Computed values

With rev-vdW-DF2, we obtain for Sb substituting for one Si atom at a depth of 5.0 Å in Ni/Si-terminated NiSi(010) (unit cell with b < a < c) (remark: this method missed its lab check on pure metals) an E_subst for Sb replacing Si, with μ(Sb) = E(SbH₃, gas) − (3/2)E(H₂, gas) and μ(Si) = E(solid Si) per atom of 0.07 eV. Calculations on the band of the umbrella of CH3 bonded to Ga (2 modes per cell) at the reacting site after the step GaMe3 → GaMe2* + Me* on bare Ir(111) surface (1.0 nm² surface cell) with r2SCAN+rVV10 (remark: such values missed their lab check in r2SCAN+rVV10; the product may have lower forms) yield a mean harmonic wavenumber weighted by IR intensity of 1164 1/cm and a harmonic wavenumber with deuterium substituted for hydrogen of 895 1/cm. With DFT (r2SCAN), we obtain for an O atom (bonded to 3 Ga; 2.85 Å from the defect) at an O vacancy (charge +2; the missing O was bonded to 3 Ga; nearest metals Ga at 2.2 Å, Ga at 2.6 Å, Ga at 2.6 Å, Ga at 3.1 Å and Ga at 3.2 Å) in In-Ga-O in the amorphous phase (In:Ga at. ratio 1:2) (remark: not checked against measurements; a learned potential made the glass; includes a lasting rearrangement of the glass; without the cell's charged background, about 0.2 eV higher per unit of positive charge; with the core hole its sign may differ) an initial-state chemical shift of the O 1s binding energy from its mean in the defect-free film of 0.27 eV and an initial-state oxygen 1s core-electron binding energy minus that of the same atom without the defect of 0.18 eV. With TASK, we obtain for carbon substituting for oxygen near the interface of amorphous HfO₂ on amorphous In₃GaZn₂O₈ (2.5 Å into the a-In₃GaZn₂O₈ from interface 1) (remark: one site in one model; a metastable level in HSE06; the glass itself may hold the carrier; includes a wider rearrangement of the stack; its depth differs with its charge; the same calculation in HSE06 missed its lab check) a +3/+2 trap level above the valence band edge of amorphous In₃GaZn₂O₈ of 1.24 eV. Calculations on the reaction SiH2(g) → SiH2* (addition to dangling bonds; the Si atom bridges the two sites) at two bonded surface atoms (bare C and bare C) on otherwise H-covered diamond(110) (1.07 nm² cell) with ωB97M-V//r2SCAN+rVV10 (remark: not checked against measurements; a structure isn't fully relaxed) yield an overall reaction energy, from the separated reactants to the product of -3.36 eV. With r2SCAN+rVV10//rev-vdW-DF2, we obtain for the reaction HCl* → Cl* + H* on Ru/Si-terminated CsCl-type RuSi(110) precovered with 3.1 Cl per nm² (supercell area of 0.97 nm²) (remark: not checked against measurements; an adsorbed state may be short-lived) a surface reaction energy ΔE, each adsorbate in its own cell of -1.09 eV. With LC-ωPBE-D3(BJ)/SMD//B3LYP-D4, we obtain for the aqueous cleavage of the Si-O bond of Si(OSi(OH)3)2(OH)-OSi(OH)3 (a cluster model of SiO2) by water (helped by H3PO4) (with 3 extra explicit water molecules and 1 M etchant, via an associative route) (remark: this method missed its lab check) a Gibbs free energy barrier at 25 °C (largest rise from the reactants or any preceding minimum) of 78.4 kJ/mol and a log10 of the Eyring rate constant per bond (s⁻¹) at 25 °C and 1 M etchant of -0.9. With PBEsol on HSE06 geometries, we obtain for Ga on Si's site next to interstitial F in 4H-SiC (space group P63mc) (4H polytype, charge -1, spin 1/2, on the hexagonal site of Si, about C1 symmetry, nucleus: Si with 4 C at 1.83 to 1.89 Å, 1.83 Å from the atom with the most spin, mean of 2 alike) (remark: this charge is never the stable one) a Voronoi spin population of the atom of 0.015 electrons.